Calculated properties

According to r²SCAN, Al-substituting Zn at the [001] symmetric tilt Σ5 (310) grain boundary in CsCl-type RuAl (most stable solute configuration, Γ = 1/0.84 atoms/nm²) has a distance between the zinc solute and its closest aluminum neighbor of 2.53 Å, a distance between the zinc solute and its closest ruthenium neighbor of 2.54 Å, a Q_Bader(Zn solute) of 0.11 e and a site volume of the Zn solute from Voronoi tessellation of 15.4 Å³.